| formula | symmetry | functional | result |
|---|---|---|---|
| CaPtSb | Pnma | r²SCAN | 450 nm reflectance 39 %; 550 nm reflectance 36 %; 633 nm reflectance 35 %; 650 nm reflectance 37 % |
| RbNa₂TaSe₄ | I-42m | r2SCAN+rVV10 | conduction-band density-of-states effective mass 1.1 m₀; Nc at 300 K 3.1e+19 per cm³; energy separation between the two lowest conduction bands 0.05 eV; valence-band hole effective mass 1.6 m₀; mh* (DOS) 3.1 m₀; 300 K effective density of valence-band states NV 1.4e+20 per cm³ |
| CaNiIn2 | Cmcm | r²SCAN | first-neighbor distance r(Ni–In) 2.66 Å; first-neighbor distance r(Ca–Ni) 2.91 Å |
| Pb2Cu10O4(SeO3)4Cl7 | Cm | r2SCAN+U+rVV10 | average QTAIM atomic volume of Pb 24.7 Å³; average QTAIM atomic volume of Cu 11.6 Å³; average QTAIM atomic volume of Se 16.8 Å³; average QTAIM atomic volume of Cl 31.0 Å³; average QTAIM atomic volume of O 13.3 Å³ |